r2SCAN meta-GGA gives an H atom (neighbours Ga at 1.59 Å (which has 4 O), Ga at 1.74 Å (3 O); nearest O at 2.39 and 2.49 Å) at an O vacancy holding one H (charge 0; as H on metal; the missing O was bonded to 1 In and 2 Ga; nearest metals Ga at 1.7 Å, Ga at 1.7 Å, Zn at 2.9 Å, In at 3.4 Å and Zn at 3.5 Å) in amorphous InGaZnO4 cooled from the melt at 270 K/ps (remark: a learned potential made the glass; this form is never the stable one in HSE06) a net s spin on the atom (in its PAW sphere) of 0.001 electrons.